optB88-vdW//rev-vdW-DF2 gives HMe-amd adsorbed on Ir(111) (HMe-amd: N,N'-dimethylacetamidine) (remark: the same calculation in rev-vdW-DF2 missed its lab check) a ΔE_ads (negative for stable adsorption) of -2.17 eV and an energy of formation from CH4(g), NH3(g) and H2(g) of 2.32 eV. HSE06-D3(BJ)//r2SCAN+rVV10 gives the etch step (*N)2(*NH)Zr(NH2) + HCl(g) → (*N)2(*NH)ZrCl + NH3(g) (HCl replacing NH2; Zr in place of the reacting Si atom; the site also has a dative bond to *NH) on β-phase Si3N4 (0001) surface functionalized with NH2 at 6.0 groups/nm² and NH at 6.0 groups/nm² (cell area 1.50 nm²) (remark: r2SCAN+rVV10 missed its lab check on barriers; a barrierless path may exist; a higher saddle may lie on the way; the saddle covers only a later part of the step; the saddle covers only part of the step; the saddle may be that of another motion) a backward barrier from the surface-bound products of 0.27 eV.